| Formula | Symmetry | Theory | Compression modulus [GPa] |
|---|---|---|---|
| ScHf6Pt7Ge7 | R3 | DFT (r2SCAN) | 157 |
| TlTa₈W₆Si₁₄N₃₅ | P-6 | DFT (r2SCAN) | 98 |
| K2PaTaO6 | Fm-3m | DFT (r2SCAN) | 172 |
| Fe4GaSb | P-62m | DFT (PBEsol) | 69 |
| ordered Ta₀.₅Nb₀.₅S₂ | Pm | r2SCAN+rVV10 | 52 |
| Gd7Cu16HfO32 | P1 | r2SCAN+U | 175 |
| Mo₃(P₂O₇)₂ | P-1 | r2SCAN+U | 74 |
| Hf₄Sn₂N₃ | P-6m2 | DFT (r2SCAN) | 149 |